Simulation summary

## methylated amorphous SiO2 (a model of SiOCH), with 2.8 Si-CH3 and 1.4 OH per nm², reaction BuCCH → C6H9* + H* (by C-H scission, opening one of the surface's Si-O bonds; BuCCH = 1-hexyne), 1.45 nm² cell, gas at 10 Pa
transition-state theory on ωB97M-V//r2SCAN+rVV10 results
remark: r2SCAN+rVV10 missed its lab check on sticking probabilities; one patch of a glass that a learned potential made; the slab may have a lower form; with estimated vibrations
lg(k/s⁻¹) for the reaction starting from the adsorbed state, 250 °C: -12.6